Calculated properties

Within r²SCAN, ErCoGe2 in Cmcm is found to have a 5d-projected electron count per Er site in the occupied bands of 2.2, a DOS-weighted average of E − EF over occupied Er 5d states of -2.96 eV, a 3d-projected electron count per Co site in the occupied bands of 8.0, a DOS-weighted average of E − EF over occupied Co 3d states of -1.66 eV, a 4s-projected electron count per Ge site in the occupied bands of 1.3 and a DOS-weighted average of E − EF over occupied Ge 4s states of -9.25 eV.
Within r²SCAN, Y2Si3O3N4 melilite is found to have a 2p-projected electron count per N site in the occupied bands of 4.5 and a band center ε_2p − E_VBM of occupied N states of -2.51 eV.
the Mg-Rh-Bi compound Mg5Rh6Bi in Cmmm was studied in r²SCAN, where its 4d-projected electron count per Rh site in the occupied bands equals 8.8, its DOS-weighted average of E − EF over occupied Rh 4d states equals -2.00 eV, its 6s-projected electron count per Bi site in the occupied bands equals 1.6, its DOS-weighted average of E − EF over occupied Bi 6s states equals -12.10 eV, its 6p-projected electron count per Bi site in the occupied bands equals 3.4 and its DOS-weighted average of E − EF over occupied Bi 6p states equals -4.51 eV.
La4 S3 Sb1 in Pmmm was studied in r2SCAN+rVV10, where its 5d-projected electron count per La site in the occupied bands equals 2.1, its 4f-projected electron count per La site in the occupied bands equals 0.2, its DOS-weighted average of E − EF over occupied La 4f states equals -2.26 eV, its 5s-projected electron count per Sb site in the occupied bands equals 1.4, its DOS-weighted average of E − EF over occupied Sb 5s states equals -9.34 eV and its 5p-projected electron count per Sb site in the occupied bands equals 3.6.
yttrium gold gallium germanide (Y3AuGa3Ge2) in P-62m was studied in r²SCAN, where its 4d-projected electron count per Y site in the occupied bands equals 2.1, its DOS-weighted average of E − EF over occupied Y 4d states equals -2.85 eV, its 5d-projected electron count per Au site in the occupied bands equals 9.5, its DOS-weighted average of E − EF over occupied Au 5d states equals -5.89 eV, its 4s-projected electron count per Ga site in the occupied bands equals 1.2 and its DOS-weighted average of E − EF over occupied Ga 4s states equals -6.81 eV.
the Y-Au-Al compound Y3AuAl2 in P4/mmm was studied in r²SCAN, where its 4d-projected electron count per Y site in the occupied bands equals 2.2, its DOS-weighted average of E − EF over occupied Y 4d states equals -2.26 eV, its 5d-projected electron count per Au site in the occupied bands equals 9.6, its DOS-weighted average of E − EF over occupied Au 5d states equals -5.08 eV, its 3p-projected electron count per Al site in the occupied bands equals 2.3 and its DOS-weighted average of E − EF over occupied Al 3p states equals -2.08 eV.
PbGe3Br8 in R-3m was studied in r2SCAN+rVV10, where its 6s-projected electron count per Pb site in the occupied bands equals 2.0, its band center ε_6s − E_VBM of occupied Pb states equals -6.56 eV, its 6p-projected electron count per Pb site in the occupied bands equals 1.4, its 4s-projected electron count per Ge site in the occupied bands equals 2.0, its band center ε_4s − E_VBM of occupied Ge states equals -6.06 eV and its 4p-projected electron count per Ge site in the occupied bands equals 1.6.
manganese rhodium zinc germanide (MnRh4Zn2Ge) in P4/mmm was studied in r²SCAN, where its 3d-projected electron count per Mn site in the occupied bands equals 5.5, its DOS-weighted average of E − EF over occupied Mn 3d states equals -2.80 eV, its 4d-projected electron count per Rh site in the occupied bands equals 8.6, its DOS-weighted average of E − EF over occupied Rh 4d states equals -2.57 eV, its 3d-projected electron count per Zn site in the occupied bands equals 10 and its DOS-weighted average of E − EF over occupied Zn 3d states equals -7.17 eV.
Within r²SCAN, the Co-Ni-Zn compound CoNi4Zn3 in P4/mmm is found to have a 3d-projected electron count per Co site in the occupied bands of 7.7, a DOS-weighted average of E − EF over occupied Co 3d states of -3.13 eV, a 3d-projected electron count per Ni site in the occupied bands of 9.0, a DOS-weighted average of E − EF over occupied Ni 3d states of -1.93 eV, a 3d-projected electron count per Zn site in the occupied bands of 10 and a DOS-weighted average of E − EF over occupied Zn 3d states of -7.50 eV.
Within r²SCAN, ErCo(CN)6 in P63/mmc is found to have a 2p-projected electron count per N site in the occupied bands of 3.6 and a band center ε_2p − E_VBM of occupied N states of -2.32 eV.
BaAg2GaSe4 in I222 was studied in r2SCAN+rVV10, where its 4d-projected electron count per Ag site in the occupied bands equals 9.8, its DOS-weighted average of E − EF over occupied Ag 4d states equals -3.88 eV, its 5p-projected electron count per Ba site in the occupied bands equals 6.0, its DOS-weighted average of E − EF over occupied Ba 5p states equals -12.36 eV, its 4s-projected electron count per Ga site in the occupied bands equals 1.0 and its DOS-weighted average of E − EF over occupied Ga 4s states equals -7.41 eV.
the Er-Rh-Sn compound ErRhSn in P-62m was studied in r²SCAN, where its 5p-projected electron count per Sn site in the occupied bands equals 2.8 and its DOS-weighted average of E − EF over occupied Sn 5p states equals -2.87 eV.